{"formula": "La2HfRh4Ge3", "sg": "P-4m2", "case": "neutral Ge vacancy (4-fold site), 30-atom cell, from the pure elements", "xc": "r2SCAN", "ΔE_f [eV]": 3.01}
{"formula": "YSc2Cu", "sg": "Cmcm, No. 63", "case": "neutral antisite Cu on the Sc sublattice, 32-site supercell, all Δμ = 0 relative to the elemental phases", "xc": "r2SCAN", "ΔE_f [eV]": 0.64}
{"formula": "Hf3Zr3NbN8", "sg": "R-3m", "case": "neutral Zr vacancy, 30-atom cell, from the pure elements", "xc": "HSE06", "remark": "doubtful: it includes the strain energy of another functional's geometry", "ΔE_f [eV]": 3.27}
{"formula": "In3AlP2As2", "sg": "C2", "case": "neutral As vacancy, 32-atom cell, from the pure elements", "xc": "HSE06", "remark": "doubtful: it includes the strain energy of another functional's geometry", "ΔE_f [eV]": 3.23}
{"formula": "Hf2TiNi4Ge4", "sg": "Immm, No. 71", "case": "neutral antisite Ge on the Ni sublattice, 33-site supercell, all Δμ = 0 relative to the elemental phases", "xc": "r2SCAN", "ΔE_f [eV]": 2.55}
{"formula": "Ti2MnFeRh2Al2", "sg": "P-4m2", "case": "neutral Mn-on-Rh antisite (site 1 of 2), 32-atom cell, from the pure elements", "xc": "MACE-MPA-0 (machine-learned potential)", "ΔE_f [eV]": 1.11}
{"formula": "CdHg4Se3Te2", "sg": "Cm, No. 8", "case": "neutral antisite Te on the Se sublattice (site 2 of 3), 30-site supercell, all Δμ = 0 relative to the elemental phases", "xc": "r2SCAN", "ΔE_f [eV]": 0.13}
{"formula": "PtNiCu6", "sg": "C2/m", "case": "neutral Pt-on-Cu antisite (next to 8 Cu, 3 Ni and 1 Pt), 32-atom cell, from the pure elements", "xc": "HSE06", "remark": "doubtful: it includes the strain energy of another functional's geometry", "ΔE_f [eV]": -0.22}
{"formula": "PtAu8Ag6", "sg": "R-3, No. 148", "case": "neutral Au monovacancy (next to 6 Ag and 7 Au), 30-site supercell, all Δμ = 0 relative to the elemental phases", "xc": "PBEsol", "ΔE_f [eV]": 0.74}
{"formula": "ordered Hg0.25Zn0.75S", "sg": "R3m, No. 160", "case": "neutral Zn monovacancy (site 6 of 6), 48-site supercell, all Δμ = 0 relative to the elemental phases", "xc": "r²SCAN+D3(BJ)-ATM", "remark": "doubtful: it includes the strain energy of another functional's geometry", "ΔE_f [eV]": 4.26}
{"formula": "ordered Hf0.5Ti0.5O2", "sg": "Pnc2, No. 30", "case": "neutral O monovacancy (next to 1 Hf and 2 Ti), 24-site supercell, all Δμ = 0 relative to the elemental phases", "xc": "r2SCAN", "ΔE_f [eV]": 6.41}
{"formula": "Pd7Te", "sg": "Fm-3m, No. 225", "case": "neutral Te monovacancy, supercell size: 32 atoms, chemical potential limit: Te-rich", "xc": "SG4", "ΔE_f [eV]": 2.58}